Calculations on wurtzite AlN with Zn on 16.7% of the cation sites and Si on 16.7% of the cation sites ((0001) film at -2% biaxial strain, one quasi-random Al32Zn8Si8N48 cell, single domain) with r2SCAN meta-GGA (remark: not checked against measurements) yield a C11 of 422 GPa, a C12 of 164 GPa, a C13 of 110 GPa, a C33 of 438 GPa and a C44 of 105 GPa. With r2SCAN meta-GGA, we obtain for the polar Pca2₁ phase of HfO₂ with 12.5 cat.% La and compensating vacancies on 3.12% of O sites (single-domain (111) epitaxial film at 0% in-plane biaxial strain, single Hf₂₈La₄O₆₂ SQS, 1 ∥ long axis, 3 ∥ polarization defined relative to the fluorite phase) (remark: not checked against measurements) a C11 of 290 GPa, a C22 of 360 GPa, a C33 of 363 GPa, a C23 of 129 GPa, a C13 of 113 GPa and a C12 of 116 GPa. With DFT-LDA, we obtain for B-doped wurtzite Al₀.₇₅Sc₀.₂₅N with B on 8.33% of cation sites ((0001) film, equibiaxial strain +1%, one SQS realization (Al₃₂Sc₁₂B₄N₄₈), single polarization domain) (remark: not checked against measurements) a C11 of 289 GPa, a C12 of 137 GPa, a C13 of 124 GPa, a C33 of 198 GPa and a C44 of 104 GPa. With HSE06 hybrid DFT, we obtain for the polar Pca2₁ phase of HfO₂ with 18.8 cat.% Ti (0 GPa, Hf₂₆Ti₆O₆₄ quasirandom supercell, single configuration, single domain, 1-axis on the long axis, 3-axis on the polarization vector as defined from cubic fluorite) (remark: not checked against measurements) a C11 of 70 GPa, a C22 of 348 GPa, a C33 of 334 GPa, a C23 of 91 GPa, a C13 of -26 GPa and a C12 of 27 GPa. With HSE06 hybrid DFT, we obtain for AlN (wurtzite), In content 16.7% and Gd content 16.7% of cation sites (fully relaxed, single Al₃₂In₈Gd₈N₄₈ SQS, single domain) (remark: not checked against measurements) a C11 of 283 GPa, a C12 of 128 GPa, a C13 of 111 GPa, a C33 of 280 GPa and a C44 of 81 GPa. Calculations on the polar Pca2₁ phase of Hf₀.₂₅Zr₀.₇₅O₂ with 6.25 cat.% Ba and compensating vacancies on 3.12% of O sites (0 GPa, Zr₂₃Hf₇Ba₂O₆₂ quasirandom supercell, single configuration, single domain, 1-axis on the long axis, 3-axis on the polarization vector as defined from cubic fluorite) with HSE06 hybrid DFT (remark: not checked against measurements) yield a C11 of 313 GPa, a C22 of 325 GPa, a C33 of 342 GPa, a C23 of 103 GPa, a C13 of 88 GPa and a C12 of 109 GPa. Calculations on the polar o-phase of ZrO₂ (Pca2₁) (monodomain (111) film at a biaxial strain of -1%, Voigt axes set with 1 on the long axis and 3 on the polarization vector counted from the fluorite structure) with r2SCAN meta-GGA (remark: not checked against measurements) yield a C11 of 387 GPa, a C22 of 395 GPa, a C33 of 383 GPa, a C23 of 131 GPa, a C13 of 116 GPa and a C12 of 154 GPa. With r2SCAN+rVV10, we obtain for the polar Pca2₁ phase of HfO₂ with 3.12 cat.% Sr and compensating vacancies on 1.56% of O sites (single-domain (001) epitaxial film at +1% in-plane biaxial strain, single Hf₃₁SrO₆₃ SQS, 1 ∥ long axis, 3 ∥ polarization defined relative to the fluorite phase) (remark: not checked against measurements) a C11 of 339 GPa, a C22 of 380 GPa, a C33 of 370 GPa, a C23 of 117 GPa, a C13 of 98 GPa and a C12 of 119 GPa. Calculations on wurtzite Al0.75Sc0.25N with La on 8.33% of the cation sites ((0001) film at -2% biaxial strain, one quasi-random Al32Sc12La4N48 cell, single domain) with DFT (PBEsol) (remark: not checked against measurements) yield a C11 of 268 GPa, a C12 of 153 GPa, a C13 of 118 GPa, a C33 of 238 GPa and a C44 of 65 GPa. With r2SCAN meta-GGA, we obtain for polar orthorhombic (Pca21) HfO2 with Gd on 6.25% of the cation sites and compensating vacancies on 1.56% of the O sites ((001) film at +2% biaxial strain, one quasi-random Hf30Gd2O63 cell, single domain, axis 1 the long one and 3 along the polarization as counted from fluorite) (remark: not checked against measurements) a C11 of 189 GPa, a C22 of 355 GPa, a C33 of 347 GPa, a C23 of 102 GPa, a C13 of 49 GPa and a C12 of 54 GPa. With r2SCAN+rVV10, we obtain for GaN (wurtzite), Zn content 8.33% and Hf content 8.33% of cation sites ((0001) film, equibiaxial strain -2%, one SQS realization (Ga₄₀Zn₄Hf₄N₄₈), single polarization domain) (remark: not checked against measurements) a C11 of 358 GPa, a C12 of 165 GPa, a C13 of 118 GPa, a C33 of 379 GPa and a C44 of 79 GPa. With DFT-LDA, we obtain for GaN (wurtzite), Mg content 8.33% and Ti content 8.33% of cation sites ((0001) film, equibiaxial strain -2%, one SQS realization (Ga₄₀Mg₄Ti₄N₄₈), single polarization domain) (remark: not checked against measurements) a C11 of 360 GPa, a C12 of 166 GPa, a C13 of 118 GPa, a C33 of 389 GPa and a C44 of 80 GPa. Calculations on Al₀.₇₅Sc₀.₂₅N (wurtzite, anion-site occupancy: C 2.08%, O 2.08%) (fully relaxed, single Al₃₆Sc₁₂CN₄₆O SQS, single domain) with r2SCAN+rVV10 (remark: not checked against measurements) yield a C11 of 333 GPa, a C12 of 153 GPa, a C13 of 128 GPa, a C33 of 241 GPa and a C44 of 108 GPa. Calculations on polar orthorhombic (Pca21) HfO2 with Al on 6.25% of the cation sites and compensating vacancies on 1.56% of the O sites, with the dopants filling adjacent cation planes in turn, normal to the polar phase's c axis (stress-free, Hf30Al2O63 cell, single domain, axis 1 the long one and 3 along the polarization as counted from fluorite) with r2SCAN+rVV10 (remark: not checked against measurements) yield a C11 of 354 GPa, a C22 of 402 GPa, a C33 of 403 GPa, a C23 of 131 GPa, a C13 of 102 GPa and a C12 of 136 GPa. Calculations on cation-codoped polar orthorhombic ZrO₂ containing Sr (3.12% of cation sites) and Mo (3.12% of cation sites) (0 GPa, Zr₃₀SrMoO₆₄ quasirandom supercell, single configuration, single domain, 1-axis on the long axis, 3-axis on the polarization vector as defined from cubic fluorite) with r2SCAN meta-GGA (remark: not checked against measurements) yield a C11 of 247 GPa, a C22 of 349 GPa, a C33 of 344 GPa, a C23 of 107 GPa, a C13 of 61 GPa and a C12 of 86 GPa. With r2SCAN meta-GGA, we obtain for wurtzite GaN in which Zn replaces 12.5% of the cations and 4.17% of the N sites are left vacant for charge compensation (fully relaxed, single Ga₄₂Zn₆N₄₆ SQS, single domain) (remark: not checked against measurements) a C11 of 310 GPa, a C12 of 119 GPa, a C13 of 89 GPa, a C33 of 343 GPa and a C44 of 81 GPa. Calculations on AlN (wurtzite), Ga content 4.17% and Lu content 4.17% of cation sites (fully relaxed, single Al₄₄Ga₂Lu₂N₄₈ SQS, single domain) with DFT-LDA (remark: not checked against measurements) yield a C11 of 374 GPa, a C12 of 144 GPa, a C13 of 117 GPa, a C33 of 348 GPa and a C44 of 109 GPa. Calculations on wurtzite Al0.75Sc0.25N with Zn on 12.5% of the cation sites and compensating vacancies on 4.17% of the N sites (stress-free, one quasi-random Al30Sc12Zn6N46 cell, single domain) with r2SCAN meta-GGA (remark: not checked against measurements) yield a C11 of 272 GPa, a C12 of 130 GPa, a C13 of 111 GPa, a C33 of 206 GPa and a C44 of 91 GPa. Calculations on the polar Pca2₁ phase of ZrO₂ with 3.12 cat.% Cd and compensating vacancies on 1.56% of O sites (0 GPa, Zr₃₁CdO₆₃ quasirandom supercell, single configuration, single domain, 1-axis on the long axis, 3-axis on the polarization vector as defined from cubic fluorite) with r2SCAN meta-GGA (remark: not checked against measurements) yield a C11 of 342 GPa, a C22 of 370 GPa, a C33 of 372 GPa, a C23 of 125 GPa, a C13 of 105 GPa and a C12 of 134 GPa. Calculations on wurtzite AlN with B on 16.7% of the cation sites ((0001) film at +3% biaxial strain, one quasi-random Al40B8N48 cell, single domain) with DFT-LDA (remark: not checked against measurements) yield a C11 of 349 GPa, a C12 of 101 GPa, a C13 of 121 GPa, a C33 of 307 GPa and a C44 of 131 GPa. Calculations on the polar Pca2₁ phase of ZrO₂ with 6.25 cat.% Ga and compensating vacancies on 1.56% of O sites (single-domain (111) epitaxial film at 0% in-plane biaxial strain, single Zr₃₀Ga₂O₆₃ SQS, 1 ∥ long axis, 3 ∥ polarization defined relative to the fluorite phase) with DFT (PBEsol) (remark: not checked against measurements) yield a C11 of 315 GPa, a C22 of 366 GPa, a C33 of 372 GPa, a C23 of 128 GPa, a C13 of 103 GPa and a C12 of 129 GPa. With r2SCAN meta-GGA, we obtain for Sc-doped wurtzite AlN with Sc on 33.3% of cation sites ((0001) film, equibiaxial strain 0%, one SQS realization (Al₃₂Sc₁₆N₄₈), single polarization domain) (remark: not checked against measurements) a C11 of 313 GPa, a C12 of 148 GPa, a C13 of 132 GPa, a C33 of 213 GPa and a C44 of 103 GPa. Calculations on Gd-doped wurtzite GaN with Gd on 16.7% of cation sites ((0001) film, equibiaxial strain -2%, one SQS realization (Ga₄₀Gd₈N₄₈), single polarization domain) with r2SCAN meta-GGA (remark: not checked against measurements) yield a C11 of 302 GPa, a C12 of 148 GPa, a C13 of 117 GPa, a C33 of 318 GPa and a C44 of 67 GPa. With DFT-LDA, we obtain for Er-doped wurtzite AlN with Er on 16.7% of cation sites (fully relaxed, single Al₄₀Er₈N₄₈ SQS, single domain) (remark: not checked against measurements) a C11 of 318 GPa, a C12 of 144 GPa, a C13 of 126 GPa, a C33 of 279 GPa and a C44 of 95 GPa. Calculations on ZnO (wurtzite), Na content 16.7% and Al content 16.7% of cation sites (fully relaxed, single Zn₃₂Na₈Al₈O₄₈ SQS, single domain) with DFT-LDA (remark: not checked against measurements) yield a C11 of 181 GPa, a C12 of 107 GPa, a C13 of 95 GPa, a C33 of 173 GPa and a C44 of 37 GPa. Calculations on orthorhombic Pca2_1 HfO₂ with Y and Si on 6.25% and 3.12% of the cation sites and compensating V_O on 1.56% of the O sites (0 GPa, Hf₂₉Y₂SiO₆₃ quasirandom supercell, single configuration, single domain, 1-axis on the long axis, 3-axis on the polarization vector as defined from cubic fluorite) with DFT (PBEsol) (remark: not checked against measurements) yield a C11 of 341 GPa, a C22 of 364 GPa, a C33 of 373 GPa, a C23 of 124 GPa, a C13 of 114 GPa and a C12 of 133 GPa. With DFT-LDA, we obtain for wurtzite-type GaN ((0001) film strained biaxially by 0%, no domain walls) (remark: not checked against measurements) a C11 of 366 GPa, a C12 of 138 GPa, a C13 of 100 GPa, a C33 of 409 GPa and a C44 of 96 GPa. With r2SCAN meta-GGA, we obtain for cation-codoped polar orthorhombic ZrO₂ containing Ga (6.25% of cation sites) and Ta (6.25% of cation sites) (0 GPa, Zr₂₈Ga₂Ta₂O₆₄ quasirandom supercell, single configuration, single domain, 1-axis on the long axis, 3-axis on the polarization vector as defined from cubic fluorite) (remark: not checked against measurements) a C11 of 290 GPa, a C22 of 369 GPa, a C33 of 379 GPa, a C23 of 123 GPa, a C13 of 81 GPa and a C12 of 106 GPa. Calculations on cation-codoped polar orthorhombic ZrO₂ containing Mg (3.12% of cation sites) and Mo (3.12% of cation sites) (0 GPa, Zr₃₀MgMoO₆₄ quasirandom supercell, single configuration, single domain, 1-axis on the long axis, 3-axis on the polarization vector as defined from cubic fluorite) with DFT (PBEsol) (remark: not checked against measurements) yield a C11 of 329 GPa, a C22 of 358 GPa, a C33 of 351 GPa, a C23 of 117 GPa, a C13 of 97 GPa and a C12 of 127 GPa. Calculations on wurtzite ZnO with Ca on 16.7% of the cation sites (stress-free, one quasi-random Zn40Ca8O48 cell, single domain) with HSE06 hybrid DFT (remark: not checked against measurements) yield a C11 of 187 GPa, a C12 of 111 GPa, a C13 of 100 GPa, a C33 of 162 GPa and a C44 of 40 GPa. Calculations on the polar Pca2₁ phase of ZrO₂ with 6.25 cat.% Y and compensating vacancies on 1.56% of O sites (single-domain (001) epitaxial film at +1% in-plane biaxial strain, single Zr₃₀Y₂O₆₃ SQS, 1 ∥ long axis, 3 ∥ polarization defined relative to the fluorite phase) with r2SCAN meta-GGA (remark: not checked against measurements) yield a C11 of 283 GPa, a C22 of 361 GPa, a C33 of 356 GPa, a C23 of 115 GPa, a C13 of 85 GPa and a C12 of 101 GPa. With r2SCAN+rVV10, we obtain for GaN (wurtzite), Mg content 16.7% and Zr content 16.7% of cation sites ((0001) film, equibiaxial strain +2%, one SQS realization (Ga₃₂Mg₈Zr₈N₄₈), single polarization domain) (remark: not checked against measurements) a C11 of 262 GPa, a C12 of 115 GPa, a C13 of 105 GPa, a C33 of 206 GPa and a C44 of 85 GPa.